Formula & Space group & Method & Result \\
\hline
hexagonal K$_5$CuAs$_2$ & P6$_3$/mmc & r2SCAN+rVV10 & magnetic moment 0.00 μ_B/atom \\
orthorhombic CoTh$_3$Te$_2$(111) slab & Cmcm & DFT (r2SCAN) & E$_{surf}$ 0.84 J m⁻² \\